Calculated properties

| Crystal | Symmetry | Method | Elastic tensor component C11 [GPa] | Elastic tensor component C12 [GPa] | Elastic tensor component C13 [GPa] | Elastic tensor component C33 [GPa] | Elastic tensor component C44 [GPa] | Elastic tensor component C14 [GPa] |
|---|---|---|---|---|---|---|---|---|
| CaY2Ni9 intermetallic | R3m | DFT (r2SCAN) | 216 | 108 | 83.0 | 234 | 57.2 | 10.1 |